Simulation summary

crystal	space group	system	method	specific surface energy [J/m²]
ThAu2	P6/mmm	(10-11) surface	GGA-PBE	1.0